Calculated properties

r2SCAN+rVV10 run on CaPaCl6 (C2/m) finished: calculated minimum direct band gap = 1.20 eV, calculated band gap in the presence of spin-orbit coupling = 1.01 eV
HSE run on Rb2NaWF6 (rubidium sodium tungsten fluoride) (Fm-3m) finished: calculated minimum direct band gap = 3.40 eV
HSE run on CsPb2PuBr8 (cesium lead plutonium bromide) (P2/m) finished: calculated minimum direct band gap = 3.34 eV
HSE run on Ca2TiMoO6 (calcium titanium molybdenum oxide) (P2_1/c) finished: calculated minimum direct band gap = 1.31 eV
HSE run on La3GdN4 (P1) finished: calculated minimum direct band gap = 1.61 eV
HSE run on Ca3CoAl4O10 (calcium cobalt aluminum oxide) (Pca2_1) finished: calculated minimum direct band gap = 3.96 eV
r²SCAN run on LiYb2OsO6 (lithium ytterbium osmium oxide) (P2_1/c) finished: calculated minimum direct band gap = 0.15 eV, calculated band gap in the presence of spin-orbit coupling = 0.15 eV
HSE run on C20H24N2O14Rb2 (P-1) finished: calculated minimum direct band gap = 2.83 eV, calculated band gap in the presence of spin-orbit coupling = 2.55 eV